{"compound": "NbNaRb2Se4", "space_group": "I-42m", "method": "SevenNet-0 (machine-learned potential)", "shear modulus (Hill average) [GPa]": 4.03, "Young's modulus (Hill average) [GPa]": 11.03, "elastic constant C11 [GPa]": 27.35, "elastic constant C12 [GPa]": 7.14, "elastic constant C13 [GPa]": 6.87, "elastic constant C33 [GPa]": 29.26}
{"compound": "Sn3As2Se6", "space_group": "P-3", "method": "DFT-r2SCAN", "shear modulus (Hill average) [GPa]": 11.34, "Young's modulus (Hill average) [GPa]": 30.38, "elastic constant C11 [GPa]": 46.39, "elastic constant C12 [GPa]": 28.16, "elastic constant C13 [GPa]": 23.90, "elastic constant C33 [GPa]": 40.37}
{"compound": "SnCdAg2STe3", "space_group": "Cm", "method": "PET-OMat-S (machine-learned potential)", "shear modulus (Hill average) [GPa]": 13.16, "Young's modulus (Hill average) [GPa]": 35.44, "Poisson's ratio (Hill average)": 0.346, "longitudinal speed of sound in a polycrystal [km/s]": 3.174, "transverse speed of sound in a polycrystal [km/s]": 1.539, "elastic Debye temperature [K]": 161.8}
{"compound": "GeSi4C5", "space_group": "I-4", "method": "PET-OMAD-S+D3(BJ) (machine-learned potential)", "shear modulus (Hill average) [GPa]": 168.4, "Young's modulus (Hill average) [GPa]": 399.9, "elastic constant C11 [GPa]": 402.3, "elastic constant C12 [GPa]": 99.44, "elastic constant C13 [GPa]": 136.9, "elastic constant C33 [GPa]": 366.4}
{"compound": "Ru4V3Ti", "space_group": "P4/mmm", "method": "MACE-MPA-0 (machine-learned potential)", "shear modulus (Hill average) [GPa]": 70.50, "Young's modulus (Hill average) [GPa]": 191.7, "elastic constant C11 [GPa]": 336.4, "elastic constant C12 [GPa]": 153.6, "elastic constant C13 [GPa]": 195.7, "elastic constant C33 [GPa]": 288.6}
{"compound": "GaIn3AsSb3", "space_group": "R3m", "method": "DFT (LDA)", "shear modulus (Hill average) [GPa]": 24.89, "Young's modulus (Hill average) [GPa]": 64.18, "elastic constant C11 [GPa]": 86.89, "elastic constant C12 [GPa]": 34.63, "elastic constant C13 [GPa]": 29.31, "elastic constant C33 [GPa]": 96.97}
{"compound": "AgCu", "space_group": "Fd-3m", "method": "PET-OMAD-S (machine-learned potential)", "shear modulus (Hill average) [GPa]": 40.54, "Young's modulus (Hill average) [GPa]": 110.3, "elastic constant C11 [GPa]": 160.6, "elastic constant C12 [GPa]": 118.0, "elastic constant C44 [GPa]": 62.22, "Poisson's ratio (Hill average)": 0.361}
{"compound": "Na2KCsC4", "space_group": "Pmm2", "method": "PET-OMat-S (machine-learned potential)", "shear modulus (Hill average) [GPa]": 8.12, "Young's modulus (Hill average) [GPa]": 21.73, "highest zone-centre vibration of the computed cell [cm⁻¹]": 1833, "energy of mixing from KNaC2 and CsNaC2 in the Pmmn structure [meV/atom]": 15.40, "Poisson's ratio (Hill average)": 0.338, "longitudinal speed of sound in a polycrystal [km/s]": 3.678}